formula & case & method & density of states within about 0.4 eV of the Fermi energy [states/eV per atom] \\
\hline
NbSSe & phosphorus substitutional on selenium (P$_\text{Se}$) in a sheet, dopant: P, 14.3% & GFN1-xTB (tight binding) & 1.114 \\